Simulation summary

SrLa2HfO6 (R3), P dopant on an O site (next to 1 Hf, 2 La and 1 Sr), sublattice concentration 1/18 by r2SCAN+D3(BJ)-ATM (remark: doubtful: it includes the strain energy of another functional's geometry) -> ΔE_sub 6.6 eV